Bi2 Ge1 Se4 in R-3m, n-type carriers
functional: HSE06 + SOC
Seebeck coefficient at 900 K and a carrier concentration of 1e+18 cm⁻³: -21 μV/K
Seebeck coefficient at 900 K and a carrier concentration of 1e+19 cm⁻³: -195 μV/K
Seebeck coefficient at 900 K and a carrier concentration of 1e+20 cm⁻³: -134 μV/K

antifluorite K2PtCl6, n-type carriers
functional: HSE06 + SOC
Seebeck coefficient at 900 K and a carrier concentration of 1e+18 cm⁻³: -671 μV/K
Seebeck coefficient at 900 K and a carrier concentration of 1e+19 cm⁻³: -473 μV/K
Seebeck coefficient at 900 K and a carrier concentration of 1e+20 cm⁻³: -278 μV/K
Seebeck coefficient at 900 K and a carrier concentration of 1e+21 cm⁻³: -104 μV/K

Al1 Bi1 Mg2 O6 in R3, hole carriers
functional: r2SCAN + SOC
Seebeck coefficient at 900 K and a carrier concentration of 1e+18 cm⁻³: 885 μV/K
Seebeck coefficient at 900 K and a carrier concentration of 1e+19 cm⁻³: 687 μV/K
Seebeck coefficient at 900 K and a carrier concentration of 1e+20 cm⁻³: 489 μV/K
Seebeck coefficient at 900 K and a carrier concentration of 1e+21 cm⁻³: 291 μV/K

O6 Rb1 Sc1 Se2 in P63mc, n-type carriers
functional: HSE06 + SOC
Seebeck coefficient at 900 K and a carrier concentration of 1e+18 cm⁻³: -812 μV/K
Seebeck coefficient at 900 K and a carrier concentration of 1e+19 cm⁻³: -614 μV/K
Seebeck coefficient at 900 K and a carrier concentration of 1e+20 cm⁻³: -416 μV/K
Seebeck coefficient at 900 K and a carrier concentration of 1e+21 cm⁻³: -215 μV/K

Na5ReO6 in C2/m, holes
functional: HSE06 + SOC
remark: The holes are so heavy that they may hop rather than move in bands, which the calculation assumes
Seebeck coefficient at 900 K and a carrier concentration of 1e+18 cm⁻³: 937 μV/K
Seebeck coefficient at 900 K and a carrier concentration of 1e+19 cm⁻³: 739 μV/K
Seebeck coefficient at 900 K and a carrier concentration of 1e+20 cm⁻³: 541 μV/K
Seebeck coefficient at 900 K and a carrier concentration of 1e+21 cm⁻³: 342 μV/K

hexagonal CdTe, n-type carriers
functional: r2SCAN + SOC
Seebeck coefficient at 900 K and a carrier concentration of 1e+18 cm⁻³: -345 μV/K
Seebeck coefficient at 900 K and a carrier concentration of 1e+19 cm⁻³: -166 μV/K

MgScO(BO3) in Pnma, holes
functional: r2SCAN + SOC
Seebeck coefficient at 900 K and a carrier concentration of 1e+18 cm⁻³: 820 μV/K
Seebeck coefficient at 900 K and a carrier concentration of 1e+19 cm⁻³: 621 μV/K
Seebeck coefficient at 900 K and a carrier concentration of 1e+20 cm⁻³: 423 μV/K
Seebeck coefficient at 900 K and a carrier concentration of 1e+21 cm⁻³: 227 μV/K

As2 O7 Ti1 in C2/c, hole carriers
functional: r2SCAN + SOC
Seebeck coefficient at 900 K and a carrier concentration of 1e+18 cm⁻³: 805 μV/K
Seebeck coefficient at 900 K and a carrier concentration of 1e+19 cm⁻³: 606 μV/K
Seebeck coefficient at 900 K and a carrier concentration of 1e+20 cm⁻³: 408 μV/K
Seebeck coefficient at 900 K and a carrier concentration of 1e+21 cm⁻³: 212 μV/K

In5As3Se3 in Pmm2, holes
functional: r2SCAN + SOC
remark: The undoped crystal's own electrons and holes change the coefficient by 10 μV/K or more up to 10¹⁹ per cm³ at 600 K and up to 10¹⁹ at 900 K, and the second set's often at heavier doping and lower temperature too. Those values, of which some even have their sign reversed, hang on the gap, and on giving electrons and holes the same relaxation time. r2SCAN usually makes a gap too narrow. HSE06 gives these bands a gap of 0.85 eV
Seebeck coefficient at 900 K and a carrier concentration of 1e+18 cm⁻³: -190 μV/K
Seebeck coefficient at 900 K and a carrier concentration of 1e+19 cm⁻³: 161 μV/K
Seebeck coefficient at 900 K and a carrier concentration of 1e+20 cm⁻³: 261 μV/K
Seebeck coefficient at 900 K and a carrier concentration of 1e+21 cm⁻³: 96 μV/K

Li1 N3 Si2 in Cmc21, hole carriers
functional: r2SCAN + SOC
Seebeck coefficient at 900 K and a carrier concentration of 1e+18 cm⁻³: 808 μV/K
Seebeck coefficient at 900 K and a carrier concentration of 1e+19 cm⁻³: 610 μV/K
Seebeck coefficient at 900 K and a carrier concentration of 1e+20 cm⁻³: 411 μV/K
Seebeck coefficient at 900 K and a carrier concentration of 1e+21 cm⁻³: 216 μV/K

cubic CsPbCl3 in Pm-3m, n-type carriers
functional: r2SCAN + SOC
Seebeck coefficient at 900 K and a carrier concentration of 1e+18 cm⁻³: -442 μV/K
Seebeck coefficient at 900 K and a carrier concentration of 1e+19 cm⁻³: -252 μV/K
Seebeck coefficient at 900 K and a carrier concentration of 1e+20 cm⁻³: -106 μV/K

B2 CsBr, n-type carriers
functional: r2SCAN + SOC
Seebeck coefficient at 900 K and a carrier concentration of 1e+18 cm⁻³: -654 μV/K
Seebeck coefficient at 900 K and a carrier concentration of 1e+19 cm⁻³: -456 μV/K
Seebeck coefficient at 900 K and a carrier concentration of 1e+20 cm⁻³: -262 μV/K
Seebeck coefficient at 900 K and a carrier concentration of 1e+21 cm⁻³: -103 μV/K

kesterite-type Ag2ZnGeSe4, n-type carriers
functional: HSE06 + SOC
Seebeck coefficient at 900 K and a carrier concentration of 1e+18 cm⁻³: -380 μV/K
Seebeck coefficient at 900 K and a carrier concentration of 1e+19 cm⁻³: -195 μV/K
Seebeck coefficient at 900 K and a carrier concentration of 1e+20 cm⁻³: -77 μV/K

Bi1 Cd1 I1 Se2 in C2/m, n-type carriers
functional: HSE06 + SOC
Seebeck coefficient at 900 K and a carrier concentration of 1e+18 cm⁻³: -638 μV/K
Seebeck coefficient at 900 K and a carrier concentration of 1e+19 cm⁻³: -440 μV/K
Seebeck coefficient at 900 K and a carrier concentration of 1e+20 cm⁻³: -243 μV/K
Seebeck coefficient at 900 K and a carrier concentration of 1e+21 cm⁻³: -49 μV/K

Nowotny–Juza LiZnAs, n-type carriers
functional: HSE06 + SOC
Seebeck coefficient at 900 K and a carrier concentration of 1e+18 cm⁻³: -581 μV/K
Seebeck coefficient at 900 K and a carrier concentration of 1e+19 cm⁻³: -385 μV/K
Seebeck coefficient at 900 K and a carrier concentration of 1e+20 cm⁻³: -201 μV/K
Seebeck coefficient at 900 K and a carrier concentration of 1e+21 cm⁻³: -76 μV/K

ZnIn2GeN4 in I-42m, electrons
functional: HSE06 + SOC
Seebeck coefficient at 900 K and a carrier concentration of 1e+18 cm⁻³: -387 μV/K
Seebeck coefficient at 900 K and a carrier concentration of 1e+19 cm⁻³: -200 μV/K
Seebeck coefficient at 900 K and a carrier concentration of 1e+20 cm⁻³: -70 μV/K